## α-cristobalite SiO2(101) with 4.9 single silanols per nm², band of the symmetric Si-Cl stretch of Cl bonded to Si (one mode per cell) at the reacting site after the step O-H* + Si(nPr)Cl3 → O-SiCl3* + C3H8, 1.6 nm² cell
DFT (PBEsol) results
remark: such values missed their lab check in r2SCAN+rVV10; the product may have lower forms; less sure, as it couples to atoms that were held
harmonic wavenumber: 442 cm-1